Calculated properties

| Compound | Space group | System | Method | Remark | Result |
|---|---|---|---|---|---|
| Si$_{28}$B$_{24}$N$_{54}$C$_{8}$H$_{10}$ model of amorphous SiBCN with 8 at.% hydrogen | - | reaction B-N + H2 → B-H + H-N of one molecule with one B-N bond, at one 1.46 Å bond picked for a low transition state, with the attacked B bonded to 1 N and 2 C, and the leaving N to 1 B and 2 Si at angles of 98° and 130° to the bond | rev-vdW-DF2 on r2SCAN+rVV10 geometries | not checked against measurements; the glass is a bond-switching model; this glass's gap and easiest reactions may be those of defects | encounter complex energy relative to the infinitely separated molecule and glass -0.19 eV |
| Al–CH$_{3}$ scission step Al[MeC(NMe)2](CH$_{3}$)* → Al[MeC(NMe)2]* + CH$_{3}$* on IrAl(110) (Al/Ir-terminated) | - | Me-amd: N,N'-dimethylacetamidinate | rev-vdW-DF2 | this method missed its lab check | E$_{TS}$ − E$_{IS}$, with the adsorbed reactant as initial state 0.46 eV |
| HF on H-precovered Ru(0001) at one monolayer, H in fcc hollows | - | coverage 0.99 per nm², intact | vdW-DF2 | not checked against measurements | binding energy to the surface (negative if bound) -0.13 eV |
| gas-phase dissociation Si(NMe2)3(NEtMe) → Si(NMe2)2(NEtMe) + NMe2 | - | - | PBE0-D3(BJ)//ωB97X-D3(BJ) | not checked against measurements | 0 K bond dissociation energy 4.01 eV |
| aqueous cleavage of the Si-O bond of Si(CH2NH2)(OH)2-OSiH3 (a cluster model of a low-k film or a silane's monolayer) by F⁻ | - | 3 further explicit waters, etchant at 1 mol/L, associative path | r2SCAN-D4/SMD//B3LYP-D4 | this method missed its lab check | reactant-complex free energy at 25 °C, referenced to the free reactants -17.8 kJ/mol; ΔG of TS1 for Si-F bond formation at 25 °C with respect to the separate reactants 12.6 kJ/mol; Gibbs energy of the addition intermediate at 25 °C measured from the isolated reactants 5.9 kJ/mol; ΔG‡(TS2) with respect to the separated reactants for Si–O bond scission at 25 °C 31.6 kJ/mol; product-complex free energy at 25 °C, referenced to the free reactants -8.0 kJ/mol |
| CsCl-type NiAl(110) / about 10 Å of melt-quenched Ti2ON / CsCl-type NiAl(110) junction | - | mean of 3 small samples, listed from the bottom up, close-packed rows parallel | r2SCAN + Landauer transport | this method missed its lab check on sharp joins of pure metals; a learned potential made the glass | ASR (area-specific resistance) 4.81 fΩ m² |
| amorphous form of InGaZnO$_{4}$ | - | O atom (bonded to 3 In and 1 Ga; 3.33 Å from the defect) at an O vacancy (charge 0; the missing O was bonded to 1 In, 2 Ga and 1 Zn; nearest metals In at 1.6 Å, Zn at 2.0 Å, Ga at 2.3 Å, Ga at 2.5 Å and Ga at 2.8 Å) | HSE06 on r2SCAN geometries | such values missed their lab check; a learned potential made the glass | oxygen-17 quadrupolar coupling C_Q 1.73 MHz |
| loss of one H atom from adsorbed CH$_{3}$N(C)CH$_{2}$C to the Ni(111) surface, leaving CH$_{3}$N(C)CHC* and H* | - | - | optB88-vdW//rev-vdW-DF2 | the same calculation in rev-vdW-DF2 missed its lab check | E$_{TS}$ − E$_{IS}$, with the adsorbed reactant as initial state 1.00 eV |
| gas-phase bond fission of HfOI$_{2}$ yielding HfOI + I | - | - | B2GP-PLYP-D3(BJ)//ωB97X-D3(BJ) | not checked against measurements | 0 K bond dissociation energy 3.66 eV |
| tetragonal (P42/nmc) Hf0.5Zr0.5O2 with La on 6.25% of the cation sites and compensating vacancies on 1.56% of the O sites | - | clamped to the polar phase's (001) plane at -3% biaxial strain, in its own lowest orientation, one quasi-random Hf15Zr15La2O63 cell | r2SCAN+rVV10 | the tetragonal cell is distorted, and is tetragonal only on average | mean La charge state from Bader partitioning, positive for electron loss 2.14 e; mean Hf charge state from Bader partitioning, positive for electron loss 2.72 e; mean Zr charge state from Bader partitioning, positive for electron loss 2.68 e; mean O charge state from Bader partitioning, positive for electron loss -1.36 e |
| C_Si substitutional defect at the (101) twin boundary in C54-type TiSi$_{2}$ | - | one solute atom per 0.80 nm², with a the shortest axis and c the longest | DFT-PBEsol | not checked against measurements; the solute relaxes over 1 Å off that site | solute segregation energy to the energetically preferred site from a substitutional site in bulk TiSi$_{2}$ (negative if bound) -1.52 eV |
| Ti | P63/mmc | Sc on Ti's site at the prismatic ⟨a⟩ edge dislocation, Burgers vector 1/3⟨11-20⟩, line along [0001], glide plane (1-100), one defect per 9.2 Å of line | RPBE on PBEsol geometries | the same calculation in r2SCAN missed its lab check in other metals | E$_{b}$ to the dislocation, positive if attractive 0.38 eV |